Simulation summary

crystal  symmetry  theory  remark  net magnetization [μB/atom]
Ir6Ga2B  Fm-3m  r²SCAN  -  0.00
KNiP3O9  R3, No. 146  r2SCAN+U  the magnetic order is undecided  0.14
rhenium osmium nitride Re2Os2N  P6_3/mmc, No. 194  r²SCAN  -  0.00
LaMg3N3  P-31m  r²SCAN  -  0.00